Calculated properties

r2SCAN gives Y4Pt3Cu (space group Pm) an elastic stiffness C46 of -1.2 GPa.
r2SCAN gives tetragonal Al4 Ge2 Mg2 Rh1 (space group I4/mmm, no. 139) a ΔEf of -0.41 eV/atom.
r2SCAN gives TaWMo2 (space group Fm-3m) an incompressibility of 270 GPa.
r²SCAN+rVV10 predicts that monoclinic Se2 Si1 Te3 Y6 (space group C2/m, no. 12) has a density of states at the Fermi level with spin-orbit coupling of 0.39 per eV per atom.
r2SCAN predicts that tetragonal O4 Pd2 Po1 (space group I4_1/a, no. 88) has a main component Vzz of the EFG tensor at Po of 16.7 ×10²¹ V/m², a ηQ(Po) of 0.00, a main component Vzz of the EFG tensor at O of -3.33 ×10²¹ V/m², a ηQ(O) of 0.30, an unsigned quadrupole coupling constant (QCC) of O of 2.06 MHz and a highest nuclear quadrupole resonance frequency of oxygen of 0.609 MHz.
r²SCAN+rVV10 predicts that triclinic C20H28NiS6 (space group P-1, no. 2) has a ⟨q_Bader⟩(Ni) of 0.60 e, a ⟨q_Bader⟩(C) of -0.08 e, a ⟨q_Bader⟩(H) of 0.01 e and a ⟨q_Bader⟩(S) of 0.10 e.
HSE06 gives LiVRuSi (space group F-43m) a calculated band gap of 0.98 eV.
r2SCAN predicts that PdAu4Sn (space group C2/m) has an elastic stiffness C46 of 2.6 GPa.